compound; symmetry; system; method; density of states within about 0.4 eV of the Fermi level [states/eV per atom]
Sr5Cu3; No. 69; neutral Cu monovacancy (VCu) (8-fold site), 32 atoms/cell; SOGGA11; 0.805